Computed values

| compound | system | method | remark | thermochemical threshold energy at 0 K [eV] |
|---|---|---|---|---|
| gas-phase dissociative ionization e⁻ + InF3(py) → InF3⁺ + pyridine + 2 e⁻ | py: pyridine | PBE0-D3(BJ)//ωB97X-D3(BJ) | not checked against measurements | 14.33 |
| the gas-phase ion-pair formation e⁻ + FeH(CO)4 → FeH(CO)3⁻ + CO⁺ + e⁻ | - | ωB97M-V//ωB97X-D3(BJ) | not checked against measurements; the double hybrid and the other functionals disagree; a ground state's spin is unsure | 13.87 |